According to r²SCAN with the RPA's correction, a neutral nitrogen vacancy defect (VN) in cubic lithium zinc nitride [F-43m] has a RPA-corrected E_vac (most electronegative element) of 2.59 eV.